Calculated properties

r2SCAN predicts that Ca3OsN3 (space group P63/m) has a ρλ product along the least favorable axis of 146 ×10⁻¹⁶ Ω m².
r2SCAN predicts that Mn2CoIr (space group I-4m2) has an interband part of Im ε(ω) at a photon energy of 3 eV of 22 and an interband part of Im ε(ω) at a photon energy of 5 eV of 7.8.
r2SCAN gives Al2Pd3Sc (space group P4/mmm) an unsigned quadrupole coupling constant (QCC) of Al of 0.840 MHz and a highest nuclear quadrupole resonance frequency of aluminum of 0.252 MHz.
r²SCAN+rVV10 predicts that AmKCs2Cl6 (space group Fm-3m) has a convex hull distance ΔE_hull of 30 meV/atom, a cohesive energy (E_coh) of 3.67 eV/atom, a density of 3.59 g/cm³ and an energy of formation including the spin-orbit interaction of -2.390 eV/atom.
r2SCAN predicts that CsH2AsO4 (space group Fdd2) has a hole effective mass along the b axis of 8.4 mₑ, a c-axis hole effective mass of 13 mₑ and an a-axis hole effective mass of 29 mₑ.
r2SCAN gives CuPt2Mg (space group I4/mmm) a V/N of 14.4 Å³/atom.
r²SCAN+rVV10 gives La3SbAsN (space group P21/m) an enthalpy of formation of -1.57 eV/atom.
r²SCAN+U+rVV10 predicts that Mn2HgKCl8 (space group P-1) has a magnetic moment of 0.75 μ_B/atom.